First-principles data

[PBE] orthorhombic Ru2SmSiN (No. 63) (remark: 4f moments left out): magnetization M = 0.0 μB per atom
[HSE06] trigonal Ga4As2O9 (No. 150): computed minimum direct energy gap = 5.32 eV
[r2SCAN] RbNiCrF6 (F-43m): ΔEf = -2.8 eV atom⁻¹
[r2SCAN+rVV10] orthorhombic KBF2O2H2 (No. 19): energy relative to competing phases = 18 meV atom⁻¹
[r2SCAN] orthorhombic MgLi2F4 (No. 74): computed energy band gap = 8.4 eV
[PBE] B32 InLi: mass per unit volume = 4.92 g cm⁻³, energy relative to competing phases = 22 meV atom⁻¹, cohesive energy per atom = 2.23 eV atom⁻¹, N(EF) = 0.22 per eV per atom; vs observed: density 5.158 g/cm³ (single crystal, 293 K)
[HSE06] orthorhombic PtLi2S2 (No. 71): computed minimum direct energy gap = 2.62 eV
[r2SCAN] Ca2NiSn2 (Pmmn): magnetization M = 0.0 μB per atom
[r2SCAN] corundum-type Mg4Ta2O9 (P-3c1): computed energy band gap = 4.8 eV
[r2SCAN+rVV10] CdCl2-type NiI2 (No. 166): G = 16 GPa, elastic modulus (E) = 39 GPa
[PBE] HfZrNi2Si2 (P21/m), no spin: volume = 15 Å³ per atom
[HSE06] K2CuRhCl6 (Fm-3m): computed energy band gap = 1.4 eV
[r2SCAN+U] MnO (P1): mass per unit volume = 3.89 g cm⁻³, energy relative to competing phases = 199 meV atom⁻¹; vs observed: MnO (manganosite, Fm-3m): density 5.36 g/cm³
[r2SCAN+rVV10] monoclinic Mn2O3 (No. 15): mass per unit volume = 5.20 g cm⁻³; vs observed: Mn2O3 (phase not stated): density 4940 kg/m³
[PBE] cubic Ru6Zr5As6 (No. 229): mass per unit volume = 8.83 g cm⁻³, energy relative to competing phases = 115 meV atom⁻¹, cohesive energy per atom = 5.94 eV atom⁻¹, N(EF) = 1.10 per eV per atom
[PBE] tetragonal MnSiO4H2 (No. 101): computed energy band gap = 2.2 eV
[r2SCAN] cubic TiMnSr2O6 (No. 225): volume = 11 Å³ per atom
[r2SCAN] rhombohedral Co15Ta2Y2 (No. 166): magnetization M = 1.2 μB per atom
[r2SCAN+rVV10] rhombohedral Nb2HgS4 (No. 166): volume = 21 Å³ per atom
[r2SCAN+rVV10] chalcopyrite TlAgSe2 (I-42d): magnetization M = 0.0 μB per atom
[r2SCAN] orthorhombic Cu3O4 (No. 74): ΔEf = -0.6 eV atom⁻¹
[r2SCAN] LuCo4B4 (P42/nmc), no spin: B0 = 251 GPa
[r2SCAN] tetragonal RhCoFe2N (No. 123): mass per unit volume = 8.59 g cm⁻³, energy relative to competing phases = 76 meV atom⁻¹, cohesive energy per atom = 4.97 eV atom⁻¹, N(EF) = 0.54 per eV per atom
[r2SCAN+rVV10] Bi2GeO5 (Cmc21): B0 = 80 GPa